Formula	Space group	Functional	Result
Ca₆P₃N	R3̄	r²SCAN+rVV10	mean Bader basin volume (Ca) 15.6 Å³; mean Bader basin volume (P) 46.9 Å³; mean Bader basin volume (N) 24.1 Å³
Au₂GeSb	R3̄m	r2SCAN meta-GGA	mean Bader basin volume (Au) 23.0 Å³; mean Bader basin volume (Ge) 16.1 Å³; mean Bader basin volume (Sb) 22.3 Å³
Pm₂UO₆	Immm	r2SCAN meta-GGA	mean Bader basin volume (Pm) 15.1 Å³; mean Bader basin volume (U) 13.9 Å³; mean Bader basin volume (O) 12.7 Å³
ZnSbAsO₆	P3̄1c	r2SCAN meta-GGA	mean Bader basin volume (Zn) 9.3 Å³; mean Bader basin volume (Sb) 8.9 Å³; mean Bader basin volume (As) 5.8 Å³; mean Bader basin volume (O) 12.1 Å³
CsH₅P₂O₆	C2/c	r2SCAN meta-GGA	mean Bader basin volume (Cs) 37.2 Å³; mean Bader basin volume (H) 5.2 Å³; mean Bader basin volume (P) 3.8 Å³; mean Bader basin volume (O) 18.9 Å³
AmB4O8	C2/c	r2SCAN meta-GGA	mean Bader basin volume (Am) 15.7 Å³; mean Bader basin volume (B) 1.1 Å³; mean Bader basin volume (O) 11.4 Å³
Tl₂Mg₃Cl₈	C2/m	r²SCAN+rVV10	mean Bader basin volume (Tl) 32.8 Å³; mean Bader basin volume (Mg) 5.5 Å³; mean Bader basin volume (Cl) 31.5 Å³
Hf2RuSi2	Immm	r2SCAN meta-GGA	mean Bader basin volume (Hf) 14.1 Å³; mean Bader basin volume (Ru) 20.2 Å³; mean Bader basin volume (Si) 16.3 Å³
Ba₃Zn₂Sn₃	Cmcm	r2SCAN meta-GGA	mean Bader basin volume (Ba) 30.0 Å³; mean Bader basin volume (Zn) 23.1 Å³; mean Bader basin volume (Sn) 38.9 Å³
Y₃PdPt₂	Cmmm	r2SCAN meta-GGA	mean Bader basin volume (Y) 14.7 Å³; mean Bader basin volume (Pd) 25.9 Å³; mean Bader basin volume (Pt) 28.5 Å³
RbKSnSe2S	P-1	r²SCAN+rVV10	mean Bader basin volume (Rb) 29.3 Å³; mean Bader basin volume (K) 22.4 Å³; mean Bader basin volume (Sn) 20.6 Å³; mean Bader basin volume (Se) 42.0 Å³; mean Bader basin volume (S) 40.1 Å³
AgCuTiTe₃	C2/m	r²SCAN+rVV10	mean Bader basin volume (Ag) 21.5 Å³; mean Bader basin volume (Cu) 14.8 Å³; mean Bader basin volume (Ti) 11.3 Å³; mean Bader basin volume (Te) 33.2 Å³